Simulation summary

| Compound | Space group | expt. | Functional | Elastic shear modulus [GPa] | E-modulus [GPa] | Negative ratio of transverse to axial strain | Density ρ [g/cc] | Bulk modulus (K) [GPa] | A^U |
|---|---|---|---|---|---|---|---|---|---|
| AgCuCdSiS4 | I-4 | - | r2SCAN | 23.2 | 63.0 | 0.36 | 4.44 | 72.4 | 0.66 |
| Sr2MnZrS5 | Cmc21 | - | r2SCAN | 26.1 | 65.4 | 0.25 | 3.81 | 42.2 | 0.74 |
| Ru2ZnSb | Fm-3m | - | r2SCAN | 100 | 260 | 0.29 | 10.9 | 211 | 0.01 |
| CoNi2ZnN | P4/mmm | - | r2SCAN | 92.2 | 241 | 0.31 | 8.19 | 210 | 0.44 |
| WCrIr6 | P-6m2 | - | r2SCAN | 190 | 481 | 0.27 | 20.4 | 345 | 0.22 |
| Au2PdIn | P4/mmm | - | r2SCAN | 22.0 | 62.7 | 0.43 | 14.6 | 142 | 1.2 |
| Co3Si | Fm-3m | - | r2SCAN | 103 | 267 | 0.30 | 7.99 | 226 | 1.2 |
| Ru2Zn3Sn2 | Pnma | - | r2SCAN | 67.9 | 174 | 0.28 | 9.03 | 131 | 0.13 |
| Ni6SnGe | P4/mmm | - | r2SCAN | 89.2 | 233 | 0.31 | 9.57 | 199 | 0.39 |
| LaMg2PtSi | I4mm | - | r2SCAN | 36.9 | 95.7 | 0.30 | 6.33 | 78.9 | 0.18 |
| V5Ru6Rh | Immm | - | r2SCAN | 103 | 275 | 0.33 | 9.90 | 273 | 0.32 |
| inverse perovskite LiBaH3 | - | density = 3.756 g/cm³ (perovskite, X-ray powder diffraction) | r2SCAN | 41.1 | 91.3 | 0.11 | 3.82 | 39.1 | 0.02 |